Calculated properties

Compound, System, Theory, Remark, Result
"non-crystalline Hf-Al-O-N (cation ratio Hf:Al = 71:29, N/(N+O) = 0.49)", -, r2SCAN+rVV10, a learned potential made the glass; this method failed its lab check; its conductivities tend to be low, thermal conductivity at 100 K from Allen-Feldman theory 0.358 W/m·K; thermal conductivity at 150 K from Allen-Feldman theory 0.501 W/m·K; thermal conductivity at 200 K from Allen-Feldman theory 0.619 W/m·K; thermal conductivity at 250 K from Allen-Feldman theory 0.710 W/m·K; thermal conductivity at 400 K from Allen-Feldman theory 0.866 W/m·K; thermal conductivity at 500 K from Allen-Feldman theory 0.917 W/m·K
non-crystalline HfSiO (atomic ratio Hf:Si:O = 16.7:16.7:66.7), "Ca atom occupying a Hf site, avg. over sites", HSE06, this method missed its lab check; a learned potential made the glass; only 3 of 6 sites gave a value, "Et − EV, vertical transition -2 → -1 0.53 eV; vertical defect level below Ec, charge state -2 to -1 5.41 eV"